First-principles data

zincblende GaAs, nearest-neighbor Hᵢ–V_As pair, charge +1, spin 1/2, about Cs symmetry, nucleus: As with 4 Ga at 2.44 to 2.46 Å, 2.46 Å from the atom with the most spin / PBEsol on HSE06 geometries (remark: this charge is never the stable one) / ⁷⁵As NQCC 23.9 MHz / integrated spin magnetization in the atom's Voronoi volume 0.063 electrons